First-principles data

Task: estimate the BEEF-vdW on rev-vdW-DF2 geometries result for an ordered monolayer of the silanetriol C10H7F17O3Si (O-H* + R-Si(OH)3 → O-Si(OH)2R* + H2O, R = 1H,1H,2H,2H-perfluorodecyl) on α-Al2O3(0001) hydroxylated to 15.3 bridge-bonded OH per nm² (3.41 molecules per nm², 2 per cell) (remark: not checked against measurements; the silanes aren't cross-linked).
Answer: reaction energy per molecule (from the uncoated surface and the gas, negative if favourable) -0.69 eV

Q: What does BEEF-vdW on rev-vdW-DF2 geometries give for an ordered monolayer of the thiol C12H10S (R-SH → RS* + H*, R = biphenyl-4-yl, H* on a surface anion) on clean monoclinic HfO2(-111) (4.58 molecules per nm², 2 per cell) (remark: not checked against measurements; protons moved, so the layer isn't quite the equation's product)?
A: The reaction energy per molecule (from the uncoated surface and the gas, negative if favourable) is -1.00 eV.

Q: What does BEEF-vdW on rev-vdW-DF2 geometries give for an ordered monolayer of the phosphonic acid C12H27O3P (R-PO(OH)2 → RPO3H* + ½ H2, R = dodecyl) on clean Cu(111) (3.64 molecules per nm², 1 per cell) (remark: not checked against measurements)?
A: The reaction energy per molecule (from the uncoated surface and the gas, negative if favourable) is -1.49 eV and the work function of the uncoated surface is 4.99 eV.

Task: estimate the BEEF-vdW on rev-vdW-DF2 geometries result for an ordered monolayer of the carboxylic acid C5H10O2 (R-COOH → RCOO* + ½ H2, R = butyl) on clean Mo(110) (4.77 molecules per nm², 1 per cell) (remark: not checked against measurements; a carboxylate has bent over, and binds through its carbon too).
Answer: reaction energy per molecule (from the uncoated surface and the gas, negative if favourable) -1.88 eV